## interstitial O near the interface of SiO2 on Si(110), 1.7 Å into the Si from interface 1, bonded to 2 Si at charge 0, bonded to 2 Si at charge -2
HISS results
remark: one site in one model; shallow levels aren't counted; the defect moves or rebonds away from this site
stable charge across the gap of Si: 0.00 e